Simulation summary

UAuGe (space group P6_3/mmc) | r²SCAN | crystallographic density Dx 12.7 g/cc
AgSnIrS3 (space group Cmcm) | HSE06 | calculated VBM–CBM gap 0.41 eV
Ba2Fe2O5 (space group P4/mmm) | r2SCAN+U | minimum iron–oxygen bond distance d_min 1.89 Å | minimum barium–oxygen bond distance d_min 2.73 Å
KTl2AlF6 (space group Fm-3m) | r²SCAN | splitting of the top two valence bands 0.12 eV
C16H12CuN8 (space group C2/c) | r2SCAN+rVV10 | main component Vzz of the EFG tensor at Cu -12.8 ×10²¹ V/m² | ηQ(Cu) 0.33 | Cu quadrupolar coupling magnitude 68.2 MHz | highest ν_NQR(Cu) 34.7 MHz
Ti3RhIr2 (space group Cmmm) | r²SCAN | optical dielectric constant (real part, 633 nm) 11 | Im(ε) at 633 nm 27
Mn2MoGe (space group I4/mmm) | r²SCAN | formation energy -0.04 eV per atom
K4PaNp3O12 (space group C2/m) | r²SCAN | cell volume per atom 16.0 A^3/atom